AgCO3 (R-3c) (biaxial ε∥ = +3%, (0001) plane) was studied in SCAN, where its density of states within about 0.2 eV of the Fermi level equals 0.471 states/eV per atom.
Within r2SCAN0, C22H14N2 (P21/c) (at 2 GPa) is found to have a calculated smallest direct gap of 3.554 eV.
Within r2SCAN, IrRhNiAg (Cmm2) (remark: doubtful: it includes the strain energy of another functional's geometry) is found to have an energy of formation of 0.28 eV per atom.
MoBr3 (Pm-3m) was studied in WC (remark: not the ground state; doubtful: the result may owe much to the strain of another method's geometry), where its net moment equals 0.61 μB per atom.
Bi2Te3 (I41md) was studied in PBEsol, where its density equals 7.376 g/cm³, its mean distance to the nearest neighbour equals 2.983 Å, its lattice constant a equals 7.421 Å, its lattice constant c equals 13.09 Å and its mean distance from the Bi site to its 4 nearest neighbours equals 3.055 Å. As measured, Bi2Te3 (tetradymite, R-3m) has a density of 7.7 g/cm³.
AuCoCl3 (Cmc21) was studied in r2SCAN+D3(BJ), where its volume equals 22.8 Å³ per atom.
Within SCAN+rVV10, HfZrPtS6 (Cm) is found to have a calculated smallest direct gap of 1.451 eV.
Within PBEsol+DMFT, NaBa2Fe2N3 (C2/c) is found to have a largest lasting moment of a d shell in the paramagnet of 2.583 μB and a largest instantaneous moment of a d shell of 2.853 μB.
Sr3Ga2As4 (C2/c) (biaxial ε∥ = -1.6%, (100) plane) was studied in PBEsol, where its volume equals 26.0 Å³ per atom.
Within PBEsol, CsNiRhCl6 (P-31m) (+4.5% [11-20]/[1-100] shear strain) is found to have a mean distance to the nearest neighbour of 2.422 Å, a shortest distance from Ni to its first shell of neighbours of 2.302 Å and a longest distance from Ni to its first shell of neighbours of 2.364 Å.
Within r2SCAN, IrAlO4 (I41md) (+2% uniaxial strain along [110], other dimensions held) is found to have a mean distance to the nearest neighbour of 1.901 Å, a shortest distance from Ir to its first shell of neighbours of 1.934 Å and a longest distance from Ir to its first shell of neighbours of 1.988 Å.
Ge3InO (Cmcm) was studied in PBEsol, where its density of states within about 0.2 eV of the Fermi level equals 0.368 states/eV per atom.